First-principles data

According to r²SCAN+U, monoclinic LaFeGe2O7 (P21/c, no. 14) has a modulus of elasticity in shear of 54 GPa and a modulus of elasticity in tension of 143 GPa.

At the r²SCAN+rVV10 level, BaTeS3 (Pnma) shows a modulus of elasticity in shear of 17 GPa and a modulus of elasticity in tension of 44 GPa.

According to r²SCAN+U, alpha-MnB2O4 has a modulus of elasticity in shear of 102 GPa and a modulus of elasticity in tension of 257 GPa.

According to DFT (r2SCAN), tetragonal Co2ZnSi (P4/mmm, no. 123) has a modulus of elasticity in shear of 107 GPa and a modulus of elasticity in tension of 273 GPa.

At the r²SCAN+rVV10 level, SiAsS (P-1) shows a modulus of elasticity in shear of 13 GPa and a modulus of elasticity in tension of 34 GPa.

According to DFT (r2SCAN), orthorhombic LiScSiO4 (Pnma, no. 62) has a modulus of elasticity in shear of 70 GPa and a modulus of elasticity in tension of 174 GPa.

According to DFT (r2SCAN), rutile magnesium fluoride (P42/mnm, no. 136) has a modulus of elasticity in shear of 55 GPa and a modulus of elasticity in tension of 141 GPa. Experiment gives it a shear modulus of 55.06 GPa (rutile, polycrystal, 298 K, ultrasonic pulse) and a Young's modulus of 115 GPa.

According to DFT (r2SCAN), orthorhombic Ca2AsF (Pmmn, no. 59) has a modulus of elasticity in shear of 33 GPa and a modulus of elasticity in tension of 82 GPa.